SSeZr (space group P3m1, trigonal), +1.2% strain applied along the [11-20] axis; PBE+D3(BJ); lattice constant a: 3.691 Å; lattice constant c: 5.874 Å; density: 4.812 g/cm³; mean distance to the nearest neighbour: 2.596 Å; shortest distance from Zr to its first shell of neighbours: 2.550 Å; longest distance from Zr to its first shell of neighbours: 2.700 Å
Fe2Ni3Pt3 (space group P4mm, tetragonal); GGA-PBEsol; lattice constant a: 3.746 Å; lattice constant c: 7.170 Å; density: 14.41 g/cm³; mean distance to the nearest neighbour: 2.519 Å
InNbO2S2 (space group P21, monoclinic), -0.8% (001) biaxial strain; GGA-PBEsol; lattice constant a: 5.702 Å; lattice constant b: 5.639 Å; lattice constant c: 5.828 Å; density: 5.406 g/cm³; mean distance to the nearest neighbour: 2.163 Å; shortest distance from S to its first shell of neighbours: 2.555 Å
ordered Hf0.5Zr0.5O2 (space group P-4m2, tetragonal); DFT-LDA; lattice constant a: 3.547 Å; lattice constant c: 5.107 Å; density: 8.624 g/cm³; mean distance to the nearest neighbour: 2.060 Å; shortest distance from Hf to its first shell of neighbours: 2.057 Å; longest distance from Hf to its first shell of neighbours: 2.322 Å
ordered Ta1.5Nb0.5O5 (space group Pm, monoclinic); DFT-LDA; lattice constant a: 5.622 Å; lattice constant b: 3.521 Å; lattice constant c: 11.76 Å; density: 5.676 g/cm³; mean distance to the nearest neighbour: 1.847 Å; β of the conventional cell: 90.03 °
Pb2ZrGeO6 (space group Pmm2); PBE+D3(BJ); lattice constant a: 3.941 Å; lattice constant b: 7.658 Å; lattice constant c: 4.561 Å; density: 8.134 g/cm³; mean distance to the nearest neighbour: 2.007 Å
B2CoNi (space group Amm2, orthorhombic), -3% (001) biaxial strain; GGA-PBEsol; lattice constant a: 2.884 Å; lattice constant b: 2.788 Å; lattice constant c: 7.404 Å; density: 7.768 g/cm³; mean distance to the nearest neighbour: 1.933 Å; shortest distance from B to its first shell of neighbours: 1.789 Å
germanium-III; GGA-PBE; lattice constant a: 6.025 Å; lattice constant c: 7.123 Å; density: 5.597 g/cm³; mean distance to the nearest neighbour: 2.521 Å; shortest distance from Ge to another atom: 2.521 Å [expt.: a = 5.93, c = 6.98 Å (γ, tP12, metastable, decompressed from β-Ge), density = 5880 kg/m³ (γ, tP12, metastable, decompressed from high pressure)]